DFT results

DD-PBE0 on HSE06 geometries run on α-GaN, phosphorus-manganese pair (PN–MnGa), charge 0, spin 2, about C3v symmetry, nucleus: Ga with 4 N at 1.93 to 1.98 Å, 2.86 Å from the atom with the most spin, mean of 3 alike (remark: the isotropic part lacks core polarization) finished: gallium-69 contact hyperfine constant = 6.69 MHz, anisotropic part (A∥ − a_iso)/2 of the ⁶⁹Ga hyperfine interaction = 0.68 MHz